{"formula": "Cd2ZnBeS4", "sg": "Pc, #7", "xc": "the study of doping limits (r2SCAN, against HSE06's band edges)", "p-type Fermi level limit above Ev [eV]": -0.16, "EC − EF at the n-type doping limit [eV]": 0.06}
{"formula": "Mo2AlB2", "sg": "I-4m2, #119", "xc": "DFT (r2SCAN)", "volume per atom [Å³ per atom]": 11}
{"formula": "MgCo2N2", "sg": "P-3m1, #164", "xc": "DFT (r2SCAN)", "net spin moment [μ_B/atom]": 0.0}
{"formula": "TlY3O6", "sg": "Ia-3, #206", "case": "neutral missing O atom (VO)", "xc": "hybrid DFT (HSE06)", "vacancy-induced Δμ_tot [μ_B]": 0.00}
{"formula": "ScHfRe3Al", "sg": "R3m, #160", "xc": "DFT (r2SCAN)", "G-modulus [GPa]": 84, "elastic modulus (E) [GPa]": 224}
{"formula": "Li2PbZnS4", "sg": "I-4", "xc": "hybrid DFT (HSE06)", "calculated minimum vertical gap between the valence and conduction bands [eV]": 2.18}
{"formula": "nickel ferrite", "sg": "I-42d, #122", "case": "(001) facet", "xc": "DFT (r2SCAN)", "surface energy per unit area [J m-2]": 1.4}
{"formula": "Cs2CaSnBr6", "sg": "P21/c", "case": "(211) surface", "xc": "r2SCAN+rVV10", "surface energy per unit area [J m-2]": 0.3}